* an N vacancy near the interface of Si3N4 on Si(111), 3.6 Å into the amorphous Si3N4 from interface 2, at a site bonded to 3 Si: TASK (remark: one site in one model; includes a wider rearrangement of the stack; the carrier is trapped on other atoms nearby; its rebonding leaves an atom further out short of a bond; not converged with the cell's size; the same calculation in HSE06 missed its lab check) effective correlation energy U (charge +2) -0.92 eV, effective correlation energy U (charge +1) 2.33 eV, effective correlation energy U (charge 0) -0.48 eV
* monoclinic HfO$_{2}$($\bar{1}$11) hydroxylated to 2.3 bridged and 2.3 terminal OH groups/nm², surface O atom (bonded to Hf, and to Hf of the adsorbate; level with the adsorbate-free surface's top heavy atom) beside the adsorbed product of the step O-H* + O-HfBr3* → (O)2HfBr2* + HBr (earlier: HfBr4 binds at O-H and loses Br as HBr), adsorbed at a surface density of 0.76 × 10¹⁴ per cm²: HSE06 ΔSCF on r2SCAN+rVV10 geometries (remark: its lab check passed, but had no case like this; the product may have lower forms) core-level O 1s binding energy (from the vacuum level of the adsorbate-free surface, calibrated to one measured line) 534.59 eV, core-level O 1s binding-energy shift (relative to the substrate's own line) -0.60 eV
* hexagonal MgAu$_{2}$Ga in P6$_{3}$/mmc, no. 194: r2SCAN+SOC (remark: not checked against measurements) electron-phonon coupling constant λ 0.306, transport electron-phonon coupling constant λ_tr (along a) 0.316, transport electron-phonon coupling constant λ_tr (along c) 0.307, logarithmic average phonon energy ω_log 10.5 meV
* dehydrated amorphous SiO$_{2}$ with 1.4 free OH groups per nm² and strained, exposed Si atoms, reaction HfCl4 → HfCl3* + Cl* at a full inhibitor layer of aniline (bound by aniline → C6H6N* + H*; 1.4 per nm²), 1.45 nm² periodic slab, gas held at 10 Pa: transition-state theory on r2SCAN+rVV10 (remark: not checked against measurements; an unconfirmed saddle; one patch of a glass that a learned potential made; the slab has a lower form; with estimated vibrations) log10 of the prefactor of the reaction from the adsorbed state in s⁻¹ (250 °C) 13.8, log10 of the rate constant of the reaction from the adsorbed state in s⁻¹ (250 °C) 0.0
* bare (100) surface of TiN, ordered monolayer of the phosphonic acid C12H11O3P (R-PO(OH)2 → RPO3H* + ½ H2, R = biphenyl-4-yl): BEEF-vdW on rev-vdW-DF2 geometries (remark: this kind of calculation missed its lab check) packing density with the lowest energy per molecule (out of 3.2, 3.74 and 4.48) 3.20 molecules/nm²
* clean Ru(0001) surface, reaction Ru(EtCp)(dmpd) → C14H19Ru* + H* (by C-H scission; Ru(EtCp)(dmpd) = (2,4-dimethylpentadienyl)(ethylcyclopentadienyl)ruthenium), 1.01 nm² periodic slab, gas held at 10 Pa: transition-state theory on optB88-vdW//r2SCAN+rVV10 (remark: r2SCAN+rVV10 missed its lab check on sticking probabilities; a lower path may exist) log10 of the reverse rate constant in s⁻¹ (250 °C) 5.3, log10 of the reaction probability per collision (250 °C) 0.0
* hydroxylated wurtzite ZnO(0001) with 5.6 bridging OH per nm², after adsorbing 0.9 HCl per nm², reaction HCl(g) → HCl(surface, split or whole), A = 1.08 nm² per surface cell: HSE06//r2SCAN+rVV10 (remark: not checked against measurements; a rebuilt layer, which a real surface needn't reach; the polar slab has an unscreened field) mean reaction energy (from zero up to this coverage) -2.28 eV
* one vanadium atom on an unsupported, defect-free monolayer of 1T-TiS$_{2}$, TS for passing through the sheet: r2SCAN+rVV10 distance from the sheet's mid-plane 0.30 Å, Bader charge of V 1.27 e, Hirshfeld moment of V 0.65 μB, net spin moment 1 μB, shortest V-S distance 2.20 Å, shortest V-Ti distance 2.50 Å
* NO$_{3}$⁻(aq), singlet; ligand, in any protonation state: nitrate: ωB97M-V/SMD//B3LYP-D4 with no outer waters HOMO energy -9.760 eV, LUMO energy (may be a diffuse state) 1.329 eV, continuum solvation energy -255.6 kJ/mol, dipole moment (about the center of mass) 0.00 D
* clean (110) surface of InP, Hf atom (in C6H18HfN3; bonded to 3 N, and to P of the surface) of the adsorbed product of the step Hf(NMe2)4 → Hf(NMe2)3* + NMe2*, adsorbed at a surface density of 0.68 × 10¹⁴ per cm²: r2SCAN on r2SCAN+rVV10 geometries (remark: the product may have lower forms) Bader charge of Hf (ground state) 2.20 e, Bader charge of Hf (with the core hole, counting its charge) 2.09 e, adsorbate's gain of Bader electrons with the core hole (which overstates the charge transfer) 0.47
* polar orthorhombic (Pca21) HfO$_{2}$ with Nd on 12.5% of the cation sites and compensating vacancies on 3.12% of the O sites, fully relaxed, one Hf$_{28}$Nd$_{4}$O$_{62}$ special quasirandom structure (SQS), single-domain, x_1 along the long axis and x_3 along P, with P referenced to fluorite: r2SCAN (remark: not checked against measurements; the polar phase is strongly distorted) piezoelectric constant d33 -0.5 pm/V, piezoelectric constant d31 -1.1 pm/V, piezoelectric constant d32 -1.2 pm/V, piezoelectric constant d15 2.0 pm/V, piezoelectric constant d24 9.0 pm/V, piezoelectric constant d33,f of a clamped film (along c) -1.13 pm/V
* reaction Al(Me-amd)* → Al* + Me-amd* on Al-terminated θ-CuAl2(001) precovered with 8.2 N per nm², 1.46 nm² cell, Me-amd: N,N'-dimethylacetamidinate: RPBE//rev-vdW-DF2 (remark: the surface itself rearranges; the saddle has no imaginary mode on a rigid slab; the search may have missed a lower arrangement of the layer; may include a further rebuilding of the surface; the barrier may be too low, as DFT didn't follow the whole path; DFT didn't follow the whole path) activation barrier from the adsorbed reactant 1.86 eV